DFT results

1. La₃Zn₉Al₂ [Immm, no. 71]: r2SCAN+rVV10 modulus of rigidity (G) 39 GPa, elastic modulus 100 GPa